Calculations on a neutral Ge vacancy (6-fold site) in Ge2SiN4 [R3m] (28-atom cell, from the pure elements) with r²SCAN+rVV10 yield a formation energy of 7.13 eV.
Calculations on Y2MgSe4 [Fd-3m] with PET-OMAD-S (machine-learned potential) yield a V/N of 27.4 Å³ per atom.